Simulation summary

Q: What does PBEsol give for the (111) surface plane of face-centered cubic platinum (film 9.0 angstroms in thickness)?
A: The density of states within about 0.2 eV of the Fermi level is 1.873 states/eV per atom.

Task: estimate the LDA result for the (11-20) surface of BaNi3 [R-3m] (10.2 Å film).
Answer: density of states within about 0.2 eV of the Fermi level 1.397 states/eV per atom

Task: estimate the r2SCAN result for MoPdV2 [P4/mmm].
Answer: density of states within about 0.2 eV of the Fermi level 1.126 states/eV per atom and mean Fermi velocity 2.882 10⁵ m/s

Q: What does rVV10 give for the (101) surface plane of Fe2Ge2Th [I4/mmm] (film 11.3 angstroms in thickness)?
A: The density of states within about 0.2 eV of the Fermi level is 0.908 states/eV per atom, the spin polarisation near the Fermi level is -27.26 % and the largest spin moment on one atom is 2.004 μB.